According to r²SCAN, intermetallic Ca₆AuAg in I4/mmm, No. 139 has an electronic DOS in a window of about ±0.4 eV centered on the Fermi energy of 0.838 states/eV per atom.
At the HSE level, Ag substituting for V in B2 VRu in Pm-3m (1 in 16) shows an electronic DOS in a window of about ±0.4 eV centered on the Fermi energy of 0.746 states/eV per atom.
At the HSEsol level, hafnium substituting for vanadium (Hf_V) in vanadium platinum silicide V₂PtSi₂ in P4/mbm, No. 127 (1 in every 12 substituted) shows an electronic DOS in a window of about ±0.4 eV centered on the Fermi energy of 0.431 states/eV per atom.
At the TM level, hafnium substituting for titanium (Hf_Ti) in intermetallic TiV in P4/nmm, No. 129 (1 in every 16 substituted) shows an electronic DOS in a window of about ±0.4 eV centered on the Fermi energy of 1.548 states/eV per atom.